Task: estimate the HSE06-D3(BJ)//r²SCAN+rVV10 result for the etch step (*Si)2(*SiF)Si• + Cl2(g) → (*Si)2(*SiF)SiCl + Cl(g) (the dangling bond taking Cl from Cl2) on (2×1)-reconstructed Si(100) carrying one F on every dimer atom (1.18 nm² cell) (remark: not checked against measurements; other bonds change too; the path was followed in a higher electronic state; without the halogen atom's spin-orbit coupling).
Answer: ΔE_rxn (separated reactants → adsorbed products, before desorption) -3.35 eV

Q: What does RPBE//rev-vdW-DF2 give for Mo(cyclo[CCHCHCHCHCH])* → Mo* + cyclo[CCHCHCHCHCH]* on Si-terminated Mo₃Si(110) (remark: this method puts whole depositions too far uphill)?
A: The reaction energy relative to isolated adsorbed species, without coadsorbate interactions is 1.49 eV.

Task: estimate the ωB97M-V//r²SCAN+rVV10 with a CCSD(T) cluster correction result for the reaction Cl* + aniline → NHPh* + HCl on β-Si₃N₄(0001) terminated with 6.0 Cl/nm² and 6.0 NH/nm² (1.50 nm² cell) (remark: not checked against measurements).
Answer: ΔE_rxn (separated reactants → adsorbed products) -0.08 eV, ΔEr for non-interacting reactants going to non-interacting products 0.22 eV and E_des of the gaseous product 0.29 eV

Q: What does RPBE//rev-vdW-DF2 give for the reaction Rh(acac)(CO)2* + O* → Rh(CO)2* + CH3C(O)2CHC(CH3)O* on Rh(111) (acac: acetylacetonate) (remark: this method puts whole depositions too far uphill)?
A: The reaction energy relative to isolated adsorbed species, without coadsorbate interactions is 1.11 eV.

Task: estimate the optB88-vdW//rev-vdW-DF2 result for the surface reaction CH₃CHO(ads) + O(ads) → CH₃CO(ads) + OH(ads) on W(110) (remark: not checked against measurements).
Answer: reaction energy relative to isolated adsorbed species, without coadsorbate interactions 0.61 eV

Task: estimate the RPBE//rev-vdW-DF2 result for the reaction CH3CH2CH2C* → CH3CH2CHC* + H* on Al/Sc-terminated Al3Sc(111) (remark: not checked against measurements).
Answer: reaction energy relative to isolated adsorbed species, without coadsorbate interactions -0.26 eV

Q: What does rev-vdW-DF2 give for H₂* + Cl* → HCl* + H* on tetragonal MoSi₂ (112), Si-terminated surface (remark: not checked against measurements)?
A: The reaction energy relative to isolated adsorbed species, without coadsorbate interactions is 0.77 eV.

Task: estimate the HSE06-D3(BJ)//r²SCAN+rVV10 result for the reaction SiH3(nBu) → SiH2(nBu)* + H* (SiH3(nBu) = butylsilane) on amorphous Al2O3 with 7.2 OH per nm² (1.11 nm² cell) (remark: not checked against measurements; one patch of a glass that a learned potential made; the product is barely a minimum; the slab has a lower form).
Answer: ΔE_rxn (separated reactants → adsorbed products) 0.03 eV

Task: estimate the r²SCAN+rVV10//rev-vdW-DF2 result for the dissociation of adsorbed CH₃CCH into adsorbed CH₃C and CH on the Si-terminated C54 TiSi₂(111) surface (remark: not checked against measurements).
Answer: reaction energy relative to isolated adsorbed species, without coadsorbate interactions 0.51 eV

Task: estimate the r²SCAN+rVV10//rev-vdW-DF2 result for SiI₂OCH(CH₂N(CH₃)₂)(CH₃)* → SiIOCH(CH₂N(CH₃)₂)(CH₃)* + I* on the Ni-terminated δ-Ni₂Si(100) surface (b < a < c) (remark: not checked against measurements).
Answer: reaction energy relative to isolated adsorbed species, without coadsorbate interactions -0.48 eV

Q: What does RPBE//rev-vdW-DF2 give for Al(CH₃)F₂* dissociation into AlF₂* and CH₃* on Mo(111) (remark: this method puts whole depositions too far uphill)?
A: The reaction energy relative to isolated adsorbed species, without coadsorbate interactions is 0.26 eV.

Task: estimate the optB88-vdW//rev-vdW-DF2 result for the reaction AlH2(N(CH3)2)* → AlH(N(CH3)2)* + H* on Al-terminated θ-CuAl2(001) (remark: this method puts whole depositions too far uphill).
Answer: reaction energy relative to isolated adsorbed species, without coadsorbate interactions 0.13 eV